Calculations on SrPdN (P42/mmc) with r2SCAN meta-GGA yield an atomic volume of 18.7 Å³/atom. With r2SCAN meta-GGA, we obtain for orthorhombic RaPt2O4 (Pnma, orthorhombic) an atomic volume of 16.4 Å³/atom. Calculations on Be2PdS3 (Imm2) with r2SCAN meta-GGA yield an atomic volume of 16.0 Å³/atom. Calculations on cubic LiRuCuSi (F-43m, cubic) with GGA-PBEsol yield an atomic volume of 11.5 Å³/atom.